At the sX-LDA level, Cs3RbK2BiAs [No. 156] (remark: doubtful: the gap is so narrow that the bands may be crossed or inverted) shows a calculated Eg (direct) of 0.243 eV.